Simulation summary

- NaHg4SbTe3 (R3): r2SCAN+rVV10 calculated density 7.70 g/cm³, formation energy with respect to competing phases 25 meV per atom, cohesive energy (E_coh) 1.85 eV per atom
- CrGa4Ge (Pnnm): r2SCAN calculated density 6.69 g/cm³, formation energy with respect to competing phases 83 meV per atom, cohesive energy (E_coh) 3.12 eV per atom, DOS(E_F) 0.26 per eV per atom
- Ba2MnF7 (C2/m): r2SCAN+U calculated density 4.85 g/cm³, formation energy with respect to competing phases 13 meV per atom
- MnHf3N3 (P4/nmm): r2SCAN calculated density 12.54 g/cm³, formation energy with respect to competing phases 48 meV per atom, cohesive energy (E_coh) 6.84 eV per atom, DOS(E_F) 0.33 per eV per atom
- FeInIrS5 (P2/m): r2SCAN+rVV10 calculated density 5.65 g/cm³, formation energy with respect to competing phases 69 meV per atom, cohesive energy (E_coh) 4.37 eV per atom
- CsFeP2O7 (P2_1/c): r2SCAN+U calculated density 3.83 g/cm³, formation energy with respect to competing phases -36 meV per atom
- Mn2RhCu3 (P4/mmm): r2SCAN calculated density 8.74 g/cm³, cohesive energy (E_coh) 4.10 eV per atom, DOS(E_F) 0.339 per eV per atom
- HfZnP (P2_1/m): r2SCAN+rVV10 calculated density 9.00 g/cm³, formation energy with respect to competing phases 90 meV per atom, cohesive energy (E_coh) 4.85 eV per atom, DOS(E_F) 0.30 per eV per atom
- Li2Zn3P2H2 (P2_1): r2SCAN calculated density 3.46 g/cm³, cohesive energy (E_coh) 2.49 eV per atom
- Mn2CrSbS6 (Imma): r2SCAN+rVV10 calculated density 3.91 g/cm³, formation energy with respect to competing phases 46 meV per atom, cohesive energy (E_coh) 3.97 eV per atom, DOS(E_F) 0.26 per eV per atom
- Ca2TiO4 (Pbam): r2SCAN calculated density 3.77 g/cm³, formation energy with respect to competing phases 43 meV per atom, cohesive energy (E_coh) 6.23 eV per atom
- Gd4Mo4O11 (Pbam): r2SCAN+U calculated density 7.65 g/cm³, formation energy with respect to competing phases 112 meV per atom
- InWN3 (I-42d): r2SCAN calculated density 6.77 g/cm³, formation energy with respect to competing phases 202 meV per atom, cohesive energy (E_coh) 5.07 eV per atom
- Be3P2 (I-42d): r2SCAN+rVV10 calculated density 2.26 g/cm³, cohesive energy (E_coh) 4.08 eV per atom; vs experiment: Be3P2 (Mn2O3 type, Ia-3): density 2.234 g/cm³
- RuAl2Si (I-4): r2SCAN calculated density 4.95 g/cm³, formation energy with respect to competing phases 231 meV per atom, cohesive energy (E_coh) 4.88 eV per atom, DOS(E_F) 0.34 per eV per atom
- CoWBO6 (P2_12_12_1): r2SCAN+U calculated density 5.71 g/cm³
- V2SiO6 (C2/c): r2SCAN+U calculated density 2.77 g/cm³, formation energy with respect to competing phases 164 meV per atom
- MgB2C2 (Cmce): r2SCAN calculated density 2.44 g/cm³, formation energy with respect to competing phases -117 meV per atom, cohesive energy (E_coh) 6.09 eV per atom
- Ni10Co7Fe6Si7O40 (Pm): r2SCAN calculated density 5.31 g/cm³, formation energy with respect to competing phases 34 meV per atom, cohesive energy (E_coh) 5.45 eV per atom, DOS(E_F) 0.09 per eV per atom
- In2TiF6 (P-3m1): r2SCAN+U calculated density 4.48 g/cm³, formation energy with respect to competing phases 41 meV per atom
- NbTcP2 (P-6m2): r2SCAN calculated density 7.07 g/cm³, formation energy with respect to competing phases 89 meV per atom, cohesive energy (E_coh) 5.64 eV per atom, DOS(E_F) 0.51 per eV per atom
- YAl3N4 (P63mc): r2SCAN calculated density 3.86 g/cm³, formation energy with respect to competing phases 178 meV per atom, cohesive energy (E_coh) 5.79 eV per atom
- Sc3N (P6_3/mmc): r2SCAN calculated density 3.40 g/cm³, cohesive energy (E_coh) 5.26 eV per atom, DOS(E_F) 0.535 per eV per atom
- Li2MgAs2 (P31m): r2SCAN+rVV10 calculated density 3.48 g/cm³, formation energy with respect to competing phases 184 meV per atom, cohesive energy (E_coh) 2.81 eV per atom, DOS(E_F) 0.13 per eV per atom
- Cu5C2S (P1): r2SCAN calculated density 6.02 g/cm³, formation energy with respect to competing phases 59 meV per atom, cohesive energy (E_coh) 4.73 eV per atom, DOS(E_F) 0.26 per eV per atom
- Zr2Ta2Os3Zn (R-3m): r2SCAN calculated density 14.41 g/cm³, cohesive energy (E_coh) 7.02 eV per atom, DOS(E_F) 0.589 per eV per atom
- Ag3AlGe2 (P-4m2): r2SCAN calculated density 7.09 g/cm³, formation energy with respect to competing phases 204 meV per atom, cohesive energy (E_coh) 3.17 eV per atom, DOS(E_F) 0.29 per eV per atom
- Hf3Ni3Bi4 (I-43d): r2SCAN calculated density 12.95 g/cm³, formation energy with respect to competing phases 118 meV per atom, cohesive energy (E_coh) 4.47 eV per atom
- Sc2InN3 (P-3m1), nonmagnetic calculation: r2SCAN calculated density 5.79 g/cm³, cohesive energy (E_coh) 5.54 eV per atom
- Ni2V2O7 (C2/c): r2SCAN+U calculated density 3.78 g/cm³, formation energy with respect to competing phases 38 meV per atom
- LaTa5N4 (P2/m): r2SCAN calculated density 13.33 g/cm³, formation energy with respect to competing phases 66 meV per atom, cohesive energy (E_coh) 7.45 eV per atom, DOS(E_F) 0.34 per eV per atom
- HfV2O5 (P2_1/c): r2SCAN+U+rVV10 calculated density 7.05 g/cm³, formation energy with respect to competing phases 28 meV per atom